DFT results

compound, case, method, remark, "O 1s core ionization energy (relative to the vacuum level of the surface with no adsorbate, calibrated using one experimental peak) [eV]", ΔBE(O 1s) vs. the substrate peak [eV]
bare m-HfO2(001) surface, "surface O atom (bonded to 2 Hf, and to Si of the adsorbate; 0.1 Å above the adsorbate-free surface's top heavy atom) beside reacted Si(OEt)4 (split into C6H15O3Si (on Hf and O) and C2H5O (on Hf)), coverage 0.95 × 10¹⁴ cm⁻²", PBEsol ΔSCF on r²SCAN+rVV10 geometries, "its lab check passed, but had no case like this; the surface is metastable, as it has a lower form; other products may be lower", 537.39, 1.21